Computed values

Q: What does evGW0@PBEsol give for Hf1 O6 Sn2 [P-31m, no. 162]?
A: The calculated band gap is 4.78 eV.

Task: estimate the r²SCAN+rVV10 result for D1a WNi4.
Answer: calculated band gap 0.00 eV

Task: estimate the HSE06 hybrid DFT result for Ba2 Pb1 Ru1 S6 [P4/mmm, no. 123].
Answer: calculated band gap 0.00 eV

Task: estimate the HSE06 hybrid DFT result for MnPtPdCu [F-43m] (remark: not the ground state).
Answer: calculated band gap 0.00 eV

Task: estimate the r²SCAN50 result for Ag1 Cu1 Hg1 S4 Si1 [I-4, no. 82].
Answer: calculated band gap 4.19 eV

Q: What does HSE06 hybrid DFT give for Ag1 Br1 O1 Pb1 [P4/nmm, no. 129]?
A: The calculated band gap is 1.19 eV.

Q: What does DFT (PBEsol) give for Br3 Cl1 I2 Rb2 W1 [Fmm2, no. 42] (uniaxially strained by -0.5% along [100])?
A: The calculated band gap is 0.00 eV.

Task: estimate the DFT (PBEsol) result for Au6 Cs1 Fr1 Se4 [C2/m, no. 12] ((010)-plane biaxial strain: +1.6%).
Answer: calculated band gap 1.55 eV

Q: What does HSE06 hybrid DFT give for Hg1 Na2 S2 Sn1 Te2 [Fmm2, no. 42] (+1.5% strain along [001], no Poisson relaxation)?
A: The calculated band gap is 0.68 eV.

Q: What does HSE06 hybrid DFT give for SnPtS4 [P2/m]?
A: The calculated band gap is 1.77 eV.

Task: estimate the evGW0@r²SCAN result for C8H7NO2 [P21, no. 4] (at 0.5 GPa).
Answer: calculated band gap 4.85 eV

Task: estimate the DFT (PBEsol) result for G-phase MnAl12 (uniaxially strained by -1.5% along [111]).
Answer: calculated band gap 0.00 eV

Q: What does r2SCAN meta-GGA give for B2 Ge1 Mg1 O6 [R-3, no. 148] (at 2 GPa)?
A: The calculated band gap is 5.39 eV.

Q: What does LDA+U give for Mo1 O6 Sr1 Te1 [P312, no. 149] (lattice fixed to that of SrMnTeO6)?
A: The calculated band gap is 1.11 eV.

Task: estimate the DSH result for C4 S6 [P21/c, no. 14] (at 1.5 GPa).
Answer: calculated band gap 2.48 eV

Task: estimate the HSE06 hybrid DFT result for Be1 Mg1 Mn2 Te4 [Cm, no. 8] (+4.5% strain along [010], no Poisson relaxation).
Answer: calculated band gap 2.71 eV

Q: What does AM05 give for tungsten pentoxide [C2/c, no. 15] ((001) plane strained biaxially by -3%, remaining dimensions unchanged)?
A: The calculated band gap is 0.00 eV.

Task: estimate the HSE06+D3(BJ) result for C6H3F5O3Se [P-1, no. 2] (at 0.5 GPa).
Answer: calculated band gap 4.74 eV

Task: estimate the HSE06+D3(BJ) result for C4H6N4O3S2 [P-1].
Answer: calculated band gap 4.42 eV

Q: What does PBEsol+D3(BJ) give for C8H8BrNS2 [P21, no. 4]?
A: The calculated band gap is 1.48 eV.

Q: What does DFT-LDA give for Mo2 S4 V1 [C2/m, no. 12]?
A: The calculated band gap is 0.00 eV.

Q: What does WC give for Mo2VSi2 [P4/mbm] (+2.4% biaxial strain in the (001) plane)?
A: The calculated band gap is 0.00 eV.

Q: What does DFT-LDA give for C10H6Tl2F4N4 [C2/m, no. 12] (at 2 GPa)?
A: The calculated band gap is 1.61 eV.

Measurements on unstrained ZnGeP2 (chalcopyrite, I-42d) find a band gap of 2.2 eV (298 K).
Task: estimate the HSE06 hybrid DFT result for chalcopyrite zinc germanium phosphide (uniaxially strained by +2% along [110]).
Answer: calculated band gap 1.92 eV